First-principles data

When Pd$_8$Bi$_2$S [Immm, orthorhombic] is calculated with r²SCAN, the imaginary part of the interband dielectric function at 3 eV is 12 and the imaginary part of the interband dielectric function at 5 eV is 6.5.
We ran r²SCAN+rVV10 on Ca$_3$BiP [C2/c, monoclinic] and found that its energy separation between the two highest valence bands is 0.00 eV.
When TiRuPdAl [P4mm, tetragonal] is calculated with r²SCAN, the Ti 3d PDOS at E$_F$ (states/eV/Ti atom) is 0.80, the Ru 4d PDOS at E$_F$ (states/eV/Ru atom) is 0.47, the Pd 4d PDOS at E$_F$ (states/eV/Pd atom) is 0.22 and the Al 3p PDOS at E$_F$ (states/eV/Al atom) is 0.21.
We ran r²SCAN+rVV10 on beta-selenium dioxide [Pmc2$_1$, orthorhombic] and found that its bulk modulus K is 31 GPa.
We ran r²SCAN on ScTi$_2$P [Cmcm, orthorhombic] and found that its Ti NQCC (absolute value) is 10.2 MHz, its highest-frequency Ti NQR line is 2.08 MHz, its V$_{zz}$(P) is 1.21 ×10²¹ V/m² and its phosphorus electric field gradient (EFG) asymmetry parameter is 0.85.
When Mg6IrCu5 [Cmmm] is calculated with r²SCAN, the bare intraband plasma frequency ħω_p is 6.42 eV, the unscreened plasma energy (minimum over polarisation directions) is 6.19 eV, the lowest plasmon energy ħω_pl is 14.09 eV, the plasmonic quality factor −ε$_1$/ε$_2$ at 633 nm is 1.1, the percentage of solar radiation absorbed by an opaque slab is 22 % and the luminous transmittance T$_{lum}$ for a 10 nm thin film is 28 %.
When praseodymium oxytelluride [I4/mmm, tetragonal] is calculated with r²SCAN shifted to the HSE06 gap (remark: 4f levels left out), the theoretical E$_{onset}$ − E$_g$ is 0.60 eV, the direct absorption onset at α = 10 μm⁻¹ is 3.16 eV, the direct absorption coefficient at 589 nm is 0.00 per μm and the ideal solar cell efficiency for a 0.5 μm thick absorber with direct absorption only is 3.9 %.
When TbNiIn$_2$ [Cmcm, orthorhombic] is calculated with r²SCAN, the closest Ni–In contact distance is 2.65 Å and the closest Tb–Ni contact distance is 2.93 Å.
We ran r²SCAN+rVV10 on NaCeSe2 [R-3m] and found that its elastic constant C$_{11}$ is 84.4 GPa, its elastic constant C$_{12}$ is 24.2 GPa, its elastic constant C$_{13}$ is 22.8 GPa, its elastic constant C$_{33}$ is 50.7 GPa, its elastic constant C$_{44}$ is 22.6 GPa and its elastic constant C$_{14}$ is 4.6 GPa.
We ran r²SCAN on CaAg11Al [C2/m] and found that its ħω_p is 5.65 eV, its rms Fermi velocity ⟨v_F²⟩^(1/2) is 8.80 ×10⁵ m/s, its ρ$_0$ × λ is 14.3 ×10⁻¹⁶ Ω m², its minimum plasma frequency is 5.07 eV, its maximum plasma energy ħω_p is 6.00 eV and its figure of merit ρλ along the optimal transport axis is 12.7 ×10⁻¹⁶ Ω m².
When Fr$_2$KZnF$_6$ [Fm-3m, cubic] is calculated with r²SCAN, the lightness (L*) is 46, the CIELAB a* is -24, the CIELAB b* is 3 and the CIELAB chroma C* is 24.
We ran r²SCAN+rVV10 on bismuth zinc titanate [P4mm, tetragonal] and found that its electron effective mass in the ab plane is 0.43 mₑ and its effective electron mass in the c direction is 0.44 mₑ.
We ran r²SCAN on ScMn4P2 [P42/mnm] and found that its imaginary part of the interband dielectric function at 0.5 eV is 46, its imaginary part of the interband dielectric function at 0.75 eV is 33, its imaginary part of the interband dielectric function at 1 eV is 30, its imaginary part of the interband dielectric function at 1.25 eV is 30, its imaginary part of the interband dielectric function at 1.5 eV is 25 and its imaginary part of the interband dielectric function at 2 eV is 21.
When CaAg$_3$Sb$_2$ [Immm, orthorhombic] is calculated with r²SCAN, the Ca 3d PDOS at E$_F$ (states/eV/Ca atom) is 0.15, the Ag 4d PDOS at E$_F$ (states/eV/Ag atom) is 0.017, the Sb 5s PDOS at E$_F$ (states/eV/Sb atom) is 0.034 and the Sb 5p PDOS at E$_F$ (states/eV/Sb atom) is 0.13.
We ran r²SCAN on La2PtCu3 [Pmm2] and found that its imaginary part of the interband dielectric function at 0.5 eV is 57, its imaginary part of the interband dielectric function at 0.75 eV is 47, its imaginary part of the interband dielectric function at 1 eV is 37, its imaginary part of the interband dielectric function at 1.25 eV is 32, its imaginary part of the interband dielectric function at 1.5 eV is 19 and its imaginary part of the interband dielectric function at 2 eV is 8.6.
When Cs2PdI2Cl4 [I4/mmm] is calculated with r²SCAN+rVV10, the cesium 5p occupation number per atom is 6.0, the cesium 5p band centre (filled states only, valence band top at zero) is -7.01 eV, the palladium 4d occupation number per atom is 8.6, the palladium 4d band centre (filled states only, valence band top at zero) is -2.57 eV, the iodine 5p occupation number per atom is 5.1 and the iodine 5p band centre (filled states only, valence band top at zero) is -1.57 eV.